Simulation summary

compound	symmetry	theory	result
RbZr2(PO4)3	R-3c	r²SCAN shifted to the HSE06 gap	optical absorption edge at 1 μm⁻¹ (direct transitions only) 6.48 eV; calculated blueshift of the absorption onset from the bandgap 0.15 eV; optical absorption edge at 10 μm⁻¹ (direct transitions only) 6.60 eV; direct optical absorption coefficient α at λ = 589 nm 0.00 per μm; limiting efficiency of a 0.5-micrometre-thick solar cell based on the direct absorption spectrum 0.0 %
Al4 Pr3 Si6	P-3m1	r2SCAN	formation energy from the elements -0.49 eV atom⁻¹
Cu5 In7 Sc1	Imm2	r2SCAN	worst-axis resistivity scaling figure of merit ρ0 × λ 20.9 ×10⁻¹⁶ Ω m²
IrS4	P21/c	r²SCAN+rVV10	second-order elastic constant C46 -23.9 GPa
In1 S12 V9	R-3	r2SCAN	magnetic moment per atom 0.00 μB/atom
P2 Sc6 Si1 Te3	C2/m	r2SCAN	Sc-3d N(EF) per eV per Sc atom 0.65; Si-3p N(EF) per eV per Si atom 0.095; P-3p N(EF) per eV per P atom 0.043; Te-5s N(EF) per eV per Te atom 0.002; Te-5p N(EF) per eV per Te atom 0.073
Ge2 Mn6 N1	P-4m2	r2SCAN	electron occupation of the 2p subshell per nitrogen atom 4.4; occupied N 2p band centre relative to EF -6.12 eV
Hf1 Ru3 Zr2	P-3m1	r2SCAN	cell volume per atom 17.1 A^3/atom
Cu1 Hf4 Ir1	P4/mmm	r2SCAN	real part of the dielectric constant at a wavelength of 633 nm 0.54; dielectric loss factor ε″ at 633 nm wavelength 17
La2H2I3Cl	P3m1	r²SCAN+rVV10	electron occupation of the 5d subshell per lanthanum atom 1.9; electron occupation of the 4f subshell per lanthanum atom 0.2; occupied La 4f band centre relative to the VBM -1.02 eV; electron occupation of the 1s subshell per hydrogen atom 1.2; occupied H 1s band centre relative to the VBM -1.55 eV; electron occupation of the 5p subshell per iodine atom 5.2
Al1 Ca1 Pd1	Pbcm	r2SCAN	electron occupation of the 4d subshell per palladium atom 9.5; occupied Pd 4d band centre relative to EF -3.55 eV; electron occupation of the 3p subshell per aluminum atom 2.6; occupied Al 3p band centre relative to EF -2.72 eV
LiCr(CO3)(SO4)	P21	r²SCAN+U	CBM effective mass 1.30 m0
At1 Bi1 S1	P21/m	r²SCAN+rVV10	cell volume per atom 36.2 A^3/atom
Mn5Ti(PO4)6	P1	r²SCAN+U	cell volume per atom 12.2 A^3/atom
Co1 Ru1 Si2 Y2	P-4m2	r2SCAN	plasma frequency ωp 3.24 eV; rms band velocity at the Fermi level 4.13 ×10⁵ m/s; ρλ 20.0 ×10⁻¹⁶ Ω m²; lowest plasma frequency ωp 3.13 eV; plasma frequency along the direction where it is highest 3.47 eV; ρλ product along the best axis 19.8 ×10⁻¹⁶ Ω m²
Al1 Ga3 Ti4	Pmmm	r2SCAN	modulus of elasticity in shear 80.8 GPa; Young's modulus (Y) 200 GPa; Poisson ratio 0.24; ρ 5.70 g cm⁻³; B 127 GPa; A^U 0.60
Ge4 Rh7 Y3	C2/m	r2SCAN	real part of the dielectric constant at a wavelength of 633 nm -0.37; dielectric loss factor ε″ at 633 nm wavelength 24
Ag2 Cl6 Li1	P21/c	r²SCAN+rVV10	average Li Bader charge 0.91 e; average Ag Bader charge 0.90 e; average Cl Bader charge -0.45 e
Al4 Sr1 Zn3	P4/mmm	r2SCAN	density of states at the Fermi energy 0.25 per eV per atom
Pd2VSe4	C2/m	HSE06	calculated band gap 0.00 eV
Cl2 O8 Pr2 Ti3	Pbcn	r2SCAN	CBM effective mass 15.00 m0
As2 Ho1 O6 Tl3	P-3m1	r2SCAN	average Tl Bader charge 0.72 e; average Ho Bader charge 2.26 e; average As Bader charge 1.70 e; average O Bader charge -1.31 e
Hf1 Pt2 Ti1	Amm2	r2SCAN	formation energy from the elements -1.08 eV atom⁻¹
LaSb3O9	Cmcm	r2SCAN	electron density-of-states effective mass 0.37 m0; conduction-band effective DOS at 300 K 5.7e+18 cm^-3; E_CB2 − E_CB1 1.03 eV; hole mass 2.1 m0; mh* (DOS) 3.2 m0; effective density of states in the valence band at 300 K 1.4e+20 cm^-3